Calculated properties

Hf2ZrSnS8 in C2/m, sheet, 3 layers by r²SCAN+D3(BJ)-ATM+SOC -> electron affinity 5.59 eV